With the study of doping limits (r²SCAN+rVV10, against HSE06's band edges), we obtain for ordered Cd₀.₂₅Zn₀.₇₅SnN₂ (P4̄) a VBM-referenced Fermi energy at the hole-doping limit of 1.47 eV and a depth of the n-type pinning level below the bottom of the conduction band of -1.58 eV.